Crystal  Space group  Case  Theory  Remark  Result
rhombohedral KTbS2  R-3m, #166  Mg_{Tb} center  r²SCAN+rVV10 with HSE06 band edges  4f levels left out  transition level ε(0/-) measured from the VBM 0.63 eV; transition level ε(0/-) measured down from the CBM 2.57 eV
rhombohedral Zn3GaAlSe6  R3, #146  v_{Ga} center  r²SCAN with HSE06 band edges  -  transition level ε(2-/3-) measured from the VBM 1.73 eV; transition level ε(2-/3-) measured down from the CBM 0.85 eV
rhombohedral SrLaAsSe  R3m, #160  v_{Se} center  r²SCAN+rVV10 with HSE06 band edges  further charges may be stable  transition level ε(2+/+) measured from the VBM 0.69 eV; transition level ε(2+/+) measured down from the CBM 0.68 eV
triclinic Mg4ZrN4  P-1, #2  Ce_{Zr} center  r²SCAN with HSE06 band edges  -  transition level ε(+/0) measured from the VBM 0.76 eV; transition level ε(+/0) measured down from the CBM 1.65 eV
rhombohedral YZnPO  R-3m, #166  O_{P} center  HSE06  further charges may be stable  transition level ε(+/-) measured from the VBM 0.29 eV; transition level ε(+/-) measured down from the CBM 1.75 eV; transition level ε(-/3-) measured from the VBM 1.89 eV; transition level ε(-/3-) measured down from the CBM 0.16 eV
diopside-type CaMgGe2O6  -  Al_{Ge} center  r²SCAN with HSE06 band edges  further charges may be stable  transition level ε(2+/0) measured from the VBM 0.65 eV; transition level ε(2+/0) measured down from the CBM 4.52 eV; transition level ε(0/-) measured from the VBM 1.41 eV; transition level ε(0/-) measured down from the CBM 3.76 eV
CdZn4Se5  R3m  F on Se's site, site 3a at 0 0 0.64  r²SCAN with HSE06 band edges  further charges may be stable  transition level ε(+/-) measured from the VBM 1.14 eV; transition level ε(+/-) measured down from the CBM 0.77 eV
4H-SnS2  P63mc  S vacancy, site 2a at 0 0 0.12  DD-RSH-CAM  further charges may be stable  transition level ε(2+/+) measured from the VBM 1.49 eV; transition level ε(2+/+) measured down from the CBM 1.04 eV; transition level ε(+/0) measured from the VBM 1.56 eV; transition level ε(+/0) measured down from the CBM 0.97 eV
La3ZnGaSe7  P63  Ga vacancy  HSE06  -  transition level ε(-/3-) measured from the VBM 1.21 eV; transition level ε(-/3-) measured down from the CBM 1.25 eV
orthorhombic ordered Mg0.25Cd0.5Zn0.25O  Imma, #74  Li_{Mg} center  r²SCAN with HSE06 band edges  -  transition level ε(0/-) measured from the VBM 0.03 eV; transition level ε(0/-) measured down from the CBM 1.89 eV
β-Si3N4  P63/m  O on N's site next to a vacancy of N  r2SCAN  O_N–v_N(+4) may not be converged; at or just beyond a band edge in HSE06  transition level ε(4+/2+) measured from the VBM -0.69 eV
scheelite-type calcium molybdate  -  Mn_{Mo} center  HSE06  further charges may be stable  transition level ε(+/0) measured from the VBM 1.19 eV; transition level ε(+/0) measured down from the CBM 3.87 eV; transition level ε(0/-) measured from the VBM 2.18 eV; transition level ε(0/-) measured down from the CBM 2.89 eV